DFT results

compound, case, theory, remark, result
hydroxylated α-Al₂O₃(0001) (15.3 bridging OH/nm²), "N atom (bonded to 2 C and Ta; accepting an H bond from O; one of 3 alike) of intact adsorbed Ta(NtBu)(NMe2)3, surface coverage 0.73 nm⁻²", PBEsol ΔSCF on r2SCAN+rVV10 geometries, not checked against measurements, core-level N 1s binding-energy shift (relative to N bonded to 2 C and Ta in gaseous Ta(NtBu)(NMe2)3) -0.85 eV
clean anatase-TiO₂(101) slab, "N atom (in C8H24N4Ta; bonded to 2 C and Ta, and to Ti of the surface; one of 3 alike) of the adsorbed product of the step Ta(NMe2)5 → Ta(NMe2)4* + NMe2*, surface coverage 0.86 nm⁻²", r2SCAN ΔSCF on r2SCAN+rVV10 geometries, not checked against measurements; the product may have lower forms, "N 1s BE shift, ref. N bonded to 2 C and Ta in gaseous Ta(NMe2)5, averaged over 5 such atoms 0.75 eV; initial-state term of the N 1s BE shift, ref. N bonded to 2 C and Ta in gaseous Ta(NMe2)5 (average of 5 such atoms) 2.13 eV; final-state component of the N 1s XPS shift relative to N with 2 C and Ta neighbors in gaseous pentakis(dimethylamido)tantalum, a mean over 5 such atoms -1.38 eV"
GaN, "tin incorporated on the gallium sublattice next to calcium incorporated on the gallium sublattice, charge 0, atom: N with 2 Ga at 1.91 Å, 1 Sn at 2.00 Å and 1 Ca at 2.26 Å, 2.0 Å from the defect", HSE06 ΔSCF on r2SCAN geometries, such values missed their lab check, N 1s binding energy shift with respect to the pristine bulk -0.34 eV
clean AlN(101̄0) surface, "N atom (in C9H24HfN3; bonded to 2 C and Hf) of reacted Hf(NEtMe)4 (split into C9H24HfN3 (on Al and N) and C3H8N (on Al)), surface coverage 0.59 nm⁻²", HSE06 ΔSCF on r2SCAN+rVV10 geometries, not checked against measurements; other products may be lower, N 1s core-level shift relative to N bonded to 2 C and one Hf in gas-phase Hf(NEtMe)4 0.07 eV
pseudomorphic Al0.25Ga0.75N on GaN(0001), N atom (bonded to 4 Ga at 1.88 to 1.99 Å; 2.7 Å from the defect's centre; 4.3 Å into the GaN from the interface at the Ga face (0001) of GaN) at interstitial H (charge +1; 2.4 Å into the GaN from the interface at the Ga face (0001) of GaN) in a stack, r2SCAN ΔSCF on HSE06 geometries, atoms' shifts narrowly missed their lab check; one small model of the interface; the alloy is an ordered stand-in, N 1s BE shift (reference: mean line position inside defect-free GaN) 0.58 eV
bare Al(111), "N atom (bonded to 2 C and Zr, and to Al of the surface; one of 2 alike) of intact adsorbed ZrCp(NMe2)3, coverage 0.91 per nm²", RPBE ΔSCF on r2SCAN+rVV10 geometries, "not checked against measurements; partly dissociated, with a bond stretched by over 18%", "core-level N 1s binding-energy shift (relative to N bonded to 2 C and Zr in gaseous ZrCp(NMe2)3, a mean over 3 such atoms, after adding the adsorbate-free surface's work function) -0.20 eV"
clean TiN(100) surface, "N atom (in C2H6N; bonded to 2 C, and to Ti of the surface) of the adsorbed product of the step SiH(NMe2)3 → SiH(NMe2)2* + NMe2*, surface coverage 0.86 nm⁻²", r2SCAN ΔSCF on r2SCAN+rVV10 geometries, not checked against measurements; the program warned about the relaxation's electronic state; the product may have lower forms, "ΔBE(N 1s) vs. N bonded to 2 C and Si in SiH(NMe2)3(g) (adsorbate-free surface work function added) -3.23 eV; initial-state part of the N 1s shift (relative to N bonded to 2 C and Si in gaseous SiH(NMe2)3, after adding the adsorbate-free surface's work function) -0.57 eV; final-state (screening) part of the N 1s shift (relative to N bonded to 2 C and Si in gaseous SiH(NMe2)3, after adding the adsorbate-free surface's work function) -2.66 eV"
adsorbate-free β-Si₃N₄(0001), "N atom (bonded to 2 C and Si, and to Si of the surface; N-C 1.49 to 1.51 Å, N-Si 2.13 Å, N-surface Si 1.81 Å) of intact adsorbed SiH2(NEt2)2, surface coverage 0.67 nm⁻²", r2SCAN ΔSCF on r2SCAN+rVV10 geometries, "not checked against measurements; the surface is metastable, as it has a lower form; partly dissociated, with a bond stretched by over 18%; at best metastable, as a reacted form is lower", shift in N 1s binding energy relative to N bonded to 2 C and Si in the gas-phase SiH2(NEt2)2 molecule 1.15 eV; initial-state part of the N 1s shift (relative to N bonded to 2 C and Si in gaseous SiH2(NEt2)2) 2.53 eV; final-state (screening) part of the N 1s shift (relative to N bonded to 2 C and Si in gaseous SiH2(NEt2)2) -1.38 eV
o-Hf₀.₅Zr₀.₅O₂ layer with TiN(111) contacts on both sides and a surplus of 5.6 O atoms per nm², N atom (bonded to 1 Si at 1.86 Å and 5 Ti at 2.10 to 2.45 Å; bonded to the added Si; 0.9 Å into the electrode from the electrode's outer plane that the polarization points towards) at Si on Ti's site (in the electrode's outer plane that the polarization points towards) in a stack, r2SCAN ΔSCF, atoms' shifts narrowly missed their lab check; one small model of the interface; the oxide has a head-to-head domain wall, N 1s BE shift vs. the same atom without the defect -0.13 eV
Ru(0001)-(1×1)-H with H in all fcc hollows, "N atom (bonded to 2 H and C, and to Ru of the surface) of intact adsorbed MeNH2, surface coverage 0.99 nm⁻²", RPBE ΔSCF on r2SCAN+rVV10 geometries, not checked against measurements, "core-level N 1s binding-energy shift (relative to N bonded to 2 H and C in gaseous MeNH2, after adding the adsorbate-free surface's work function) -0.60 eV"
GaN(0001) with an overlayer of Al₂O₃, N atom (bonded to 4 Ga at 1.90 to 2.00 Å; 2.5 Å from the defect's centre; 1.6 Å into the GaN from the interface at the Ga face (0001) of GaN) at interstitial H (charge -1; 0.1 Å into the amorphous Al2O3 from the interface at the Ga face (0001) of GaN) in a stack, r2SCAN ΔSCF on HSE06 geometries, atoms' shifts narrowly missed their lab check; one small model of the interface; the glass has partly ordered, N 1s BE shift (reference: mean line position inside defect-free GaN) -0.92 eV
pristine tungsten (110) substrate, "N atom (in C4H12N2Ti; bonded to 2 C and Ti, and to W of the surface) of the adsorbed product of the step Ti(NMe2)3* → Ti(NMe2)2* + NMe2* (earlier: Ti(NMe2)4 dissociates at its bond to NMe2), surface coverage 0.88 nm⁻²", RPBE ΔSCF on r2SCAN+rVV10 geometries, not checked against measurements; the product may have lower forms, N 1s binding energy shift with respect to N bound to 2 C and one Ti in gas-phase TDMAT (work function of the adsorbate-free surface added) 0.42 eV
4H-CSi, "nitrogen incorporated on the carbon sublattice next to beryllium incorporated on the silicon sublattice, 4H polytype, charge -1, on the Si site with 4 C at 1.89 to 1.90 Å and the C site with 4 Si at 1.88 to 1.90 Å, atom: N with 3 Si at 1.82 Å and 1 Be at 2.09 Å, part of the defect", PBEsol ΔSCF on r2SCAN geometries, such values missed their lab check, ΔEB(N 1s) relative to N_C (q = +1) -1.61 eV
hydroxylated m-ZrO₂(1̄11) slab with 4.5 bridge-bonded OH per nm² of surface, "N atom (bonded to H and 2 C) of intact adsorbed imidazole, surface coverage 0.75 nm⁻²", r2SCAN ΔSCF on r2SCAN+rVV10 geometries, not checked against measurements, core-level N 1s binding-energy shift (relative to N bonded to H and 2 C in gaseous imidazole) -0.17 eV; initial-state part of the N 1s shift (relative to N bonded to H and 2 C in gaseous imidazole) 0.99 eV; final-state (screening) part of the N 1s shift (relative to N bonded to H and 2 C in gaseous imidazole) -1.16 eV
bare bixbyite In2O3(111), "N atom (bonded to 2 C and Hf; one of 2 alike) of intact adsorbed Hf(NMe2)4, coverage 0.56 per nm²", HSE06 ΔSCF on r2SCAN+rVV10 geometries, not checked against measurements, N 1s binding energy shift relative to N bonded to 2 C and one Hf in gas-phase TDMAH -0.10 eV
Si₀.₅Ge₀.₅(100)(2×1) surface with one chlorine atom bonded to each end of every dimer, "N atom (in C8H24HfN4; bonded to 2 C and Hf; one of 3 alike) of reacted Hf(NMe2)4 (turned into C8H24ClHfN4 (with Cl from the slab, on Si)), surface coverage 0.82 nm⁻²", r2SCAN ΔSCF on r2SCAN+rVV10 geometries, not checked against measurements; one random arrangement of the alloy; other products may be lower, "N 1s binding energy shift relative to N bonded to 2 C and one Hf in gas-phase TDMAH -0.21 eV; nitrogen 1s chemical shift (initial-state part, relative to nitrogen bonded to 2 C and Hf in TDMAH vapour) 0.94 eV; electronic relaxation contribution to the nitrogen 1s core-electron binding energy shift relative to N bound to 2 C and Hf in gas-phase Hf[N(CH3)2]4 -1.15 eV"
α-cristobalite SiO2(101) with 2.4 OSiMe3 and 2.4 OH per nm², "N atom (in a molecule with no bond to the surface; bonded to C and N; accepting an H bond from O) of intact adsorbed 1,2,4-triazole, coverage 0.61 per nm²", HSE06 ΔSCF on r2SCAN+rVV10 geometries, not checked against measurements; one of several forms of this termination, core-level N 1s binding-energy shift (relative to N bonded to C and N in gaseous triazole) -0.93 eV
pristine copper (100) substrate, "N atom (in N2; bonded to N) of reacted N2O (split into N2 (on Cu) and O (on Cu)), surface coverage 0.99 nm⁻²", RPBE ΔSCF on r2SCAN+rVV10 geometries, not checked against measurements; other products may be lower, "core-level N 1s binding-energy shift (relative to N bonded to N and O in gaseous N2O, after adding the adsorbate-free surface's work function) -8.33 eV"
bare C54-phase TiSi₂(001), "N atom (bonded to 2 C and Hf, and to Ti of the surface; one of 2 alike) of intact adsorbed Hf(NEtMe)4, surface coverage 0.64 nm⁻²", RPBE ΔSCF on r2SCAN+rVV10 geometries, "not checked against measurements; the thin slab distorts; the surface is metastable, as it has a lower form", "core-level N 1s binding-energy shift (relative to N bonded to 2 C and Hf in gaseous Hf(NEtMe)4, after adding the adsorbate-free surface's work function) -0.73 eV"
am-Ta₂O₅ with a surface OH concentration of 4.7 per nm², "N atom (in C7H12HfNO; bonded to 2 C and Hf; accepting an H bond from O) of the adsorbed product of the step O-Hf(C5H5)(NMe2)2* + H2O → O-Hf(C5H5)(NMe2)(OH)* + HNMe2 (earlier: HfCp(NMe2)3 binds at O-H and loses NMe2 as HNMe2), surface coverage 0.79 nm⁻²", HSE06 ΔSCF on r2SCAN+rVV10 geometries, "not checked against measurements; one small patch, and a learned potential made the glass; the surface is metastable, as it has a lower form; the product may have lower forms", "N 1s binding-energy shift relative to gas-phase HfCp(NMe2)3 (N bonded to 2 C and Hf), averaged over 3 atoms of this kind 0.00 eV"
am-HfO₂ with a surface OH concentration of 6.7 per nm², "N atom (in C12H29N3Ta; bonded to C and Ta) of the adsorbed product of the step O-H* + Ta(NtBu)(NEt2)3 → O-Ta(NtBu)(NEt2)2* + HNEt2, surface coverage 0.84 nm⁻²", r2SCAN ΔSCF on r2SCAN+rVV10 geometries, "not checked against measurements; one small patch, and a learned potential made the glass; the product may have lower forms", core-level N 1s binding-energy shift (relative to N bonded to C and Ta in gaseous Ta(NtBu)(NEt2)3) -0.70 eV; initial-state part of the N 1s shift (relative to N bonded to C and Ta in gaseous Ta(NtBu)(NEt2)3) 0.05 eV; final-state (screening) part of the N 1s shift (relative to N bonded to C and Ta in gaseous Ta(NtBu)(NEt2)3) -0.75 eV
Si3N4 on the polar faces of GaN, N atom (bonded to 3 Si at 1.66 to 1.85 Å; 1.7 Å from the defect's centre; 3.6 Å into the amorphous Si3N4 from the interface at the N face (000-1) of GaN) at a Si dangling bond (backed by three N) (charge +1; 4.9 Å into the amorphous Si3N4 from the interface at the N face (000-1) of GaN) in a stack, PBEsol ΔSCF on HSE06 geometries, atoms' shifts narrowly missed their lab check; one small model of the interface, "N 1s BE shift vs. the same atom without the defect 1.04 eV; initial-state N 1s binding energy shift relative to the same atom in the defect-free structure 1.16 eV; N 1s chemical shift due to final-state effects, relative to the same atom in the defect-free system -0.12 eV"
InP, "vacancy on the indium sublattice next to nitrogen incorporated on the phosphorus sublattice, charge -3, atom: N with 3 In at 2.12 Å, part of the defect", HSE06 ΔSCF on r2SCAN geometries, such values missed their lab check; one k-point can split like atoms by about 0.3 eV, ΔEB(N 1s) relative to N_P (q = 0) -1.87 eV
Si₄O₅N₂-on-silicon system with (001) substrate orientation, N atom (bonded to 3 Si at 1.70 to 1.77 Å; 2.5 Å from the defect's centre; 0.4 Å into the amorphous Si4O5N2 from the interface) at an O vacancy with added NH (charge 0; 0.2 Å into the amorphous Si4O5N2 from the interface) in a stack, HSE06 ΔSCF, atoms' shifts narrowly missed their lab check; one small model of the interface, N 1s BE shift vs. the same atom without the defect 0.21 eV
amorphous InGaZnO4 with 6.9 OH per nm², "N atom (bonded to 2 C and Zr, and to Ga of the surface; N-C 1.47 Å, N-Zr 2.35 Å, N-surface Ga 2.16 Å) of intact adsorbed ZrCp(NMe2)3, coverage 0.86 per nm²", r2SCAN ΔSCF on r2SCAN+rVV10 geometries, "not checked against measurements; one small patch, and a learned potential made the glass; the surface is metastable, as it has a lower form; at best metastable, as a reacted form is lower", "N 1s chemical shift relative to N bonded to 2 C and Zr in gaseous cyclopentadienyltris(dimethylamido)zirconium, averaged over 3 such atoms 0.31 eV; initial-state part of the N 1s shift (relative to N bonded to 2 C and Zr in gaseous ZrCp(NMe2)3, a mean over 3 such atoms) 1.40 eV; final-state (screening) part of the N 1s shift (relative to N bonded to 2 C and Zr in gaseous ZrCp(NMe2)3, a mean over 3 such atoms) -1.09 eV"
SiO₂/Al₀.₂₅Ga₀.₇₅N structure with polar interfaces, "N atom (bonded to 1 Si at 1.89 Å, 1 Al at 1.96 Å and 2 Ga at 1.97 Å; bonded to the added Si; 1.3 Å into the Al0.25Ga0.75N from the interface at the metal face (0001) of Al0.25Ga0.75N) at a Ga dangling bond (backed by three N) with Si in place of the Ga (charge 0; 0.5 Å into the Al0.25Ga0.75N from the interface at the metal face (0001) of Al0.25Ga0.75N) in a stack", HSE06 ΔSCF, atoms' shifts narrowly missed their lab check; one small model of the interface, N 1s BE shift vs. the same atom without the defect 0.13 eV
"hydroxylated wurtzite ZnO(10-10), with 3.0 terminal OH, 3.0 bridging OH and 3.0 H2O per nm²", "N atom (in C6H18N3Sn; bonded to 2 C and Sn; one of 2 alike) of the adsorbed product of the step O-H* + Sn(NMe2)4 → O-Sn(NMe2)3* + HNMe2, coverage 0.75 per nm²", PBEsol ΔSCF on r2SCAN+rVV10 geometries, not checked against measurements; the product may have lower forms, N 1s core-level shift relative to N bonded to 2 C and Sn in gas-phase Sn(NMe2)4 -1.17 eV
"CoSi₂(111) (bare, Si-Co-Si termination)", "N atom (bonded to 2 N, and to Co of the surface) of intact adsorbed benzotriazole, surface coverage 0.91 nm⁻²", r2SCAN ΔSCF on r2SCAN+rVV10 geometries, not checked against measurements, "core-level N 1s binding-energy shift (relative to N bonded to 2 N in gaseous benzotriazole, after adding the adsorbate-free surface's work function) -0.33 eV; initial-state part of the N 1s shift (relative to N bonded to 2 N in gaseous benzotriazole, after adding the adsorbate-free surface's work function) 3.43 eV; final-state (screening) part of the N 1s shift (relative to N bonded to 2 N in gaseous benzotriazole, after adding the adsorbate-free surface's work function) -3.76 eV"
bare hexagonal La2O3(0001), "N atom (bonded to 2 H and C, and to La of the surface; donating 2 H bonds to O) of intact adsorbed aniline, coverage 0.83 per nm²", r2SCAN ΔSCF on r2SCAN+rVV10 geometries, "not checked against measurements; a little less sure, as it converged slowly", N 1s binding energy shift relative to N bonded to 2 H and C in gas-phase aniline -1.18 eV; final-state (screening) part of the N 1s shift (relative to N bonded to 2 H and C in gaseous aniline) -1.53 eV
"Mo(110), with half a layer of O in threefold hollows (2×1)", "N atom (in C9H17HfN2; bonded to 2 C and Hf, and to Mo of the surface) of reacted HfCp(NMe2)3 (split into C9H17HfN2 (on Mo and O) and C2H6N (on Mo)), coverage 0.89 per nm²", PBEsol ΔSCF on r2SCAN+rVV10 geometries, not checked against measurements; other products may be lower, "core-level N 1s binding-energy shift (relative to N bonded to 2 C and Hf in gaseous HfCp(NMe2)3, a mean over 3 such atoms, after adding the adsorbate-free surface's work function) 0.44 eV"
pristine rhodium (111) substrate, "N atom (bonded to H and 2 C, and to Rh of the surface) of intact adsorbed HNEt2, surface coverage 1.01 nm⁻²", r2SCAN ΔSCF on r2SCAN+rVV10 geometries, not checked against measurements, "core-level N 1s binding-energy shift (relative to N bonded to H and 2 C in gaseous HNEt2, after adding the adsorbate-free surface's work function) 0.32 eV; initial-state part of the N 1s shift (relative to N bonded to H and 2 C in gaseous HNEt2, after adding the adsorbate-free surface's work function) 3.28 eV; final-state (screening) part of the N 1s shift (relative to N bonded to H and 2 C in gaseous HNEt2, after adding the adsorbate-free surface's work function) -2.96 eV"
m-HfO₂(010) with TiN(001) top and bottom electrodes and 3.7 additional O atoms per nm², N atom (bonded to 5 Ti at 2.05 to 2.10 Å; 2.2 Å from the defect's centre; 4.2 Å into the electrode from the electrode's outer plane) at a Ti vacancy (4.2 Å into the electrode from the electrode's outer plane) in a stack, PBEsol ΔSCF on r2SCAN geometries, atoms' shifts narrowly missed their lab check; one small model of the interface, "N 1s BE shift vs. the same atom without the defect -0.57 eV; initial-state N 1s binding energy shift relative to the same atom in the defect-free structure -0.52 eV; N 1s chemical shift due to final-state effects, relative to the same atom in the defect-free system -0.05 eV"